| Crystal | Space group | Functional | Volume per atom [Å³ per atom] |
|---|---|---|---|
| In6Ga | Pbcm | r²SCAN | 25.8 |
| thallium bismuth telluride (TlBiTe2) | R3m | r²SCAN | 36.2 |
| GeWO4 | C2/m | r²SCAN | 10.2 |
| Ta4C3SCl | P3m1 | r²SCAN | 14.0 |